[r²SCAN] HLaO [F-43m]: cell volume per atom = 15.2 Å³/atom
[EAM (force field)] Ti₅Ta intermetallic [P-62m]: cell volume per atom = 17.8 Å³/atom
[HSE] Al₄CaMg₄N₈Sr [P1], +0.75% biaxial strain in the (001) plane: cell volume per atom = 12.2 Å³/atom
[r²SCAN] cadmium aluminate [Imma]: cell volume per atom = 10.6 Å³/atom
[GGA-PBEsol] Hf₅MnRh₄ intermetallic [P4/mmm]: cell volume per atom = 16.5 Å³/atom
[GGA-PBEsol] Cd2HgS3 [I4/mmm]: cell volume per atom = 20.0 Å³/atom
[WC] HfIrCuIn intermetallic [F-43m]: cell volume per atom = 16.5 Å³/atom
[r²SCAN+rVV10] Ge3Se2Te [P3m1]: cell volume per atom = 24.2 Å³/atom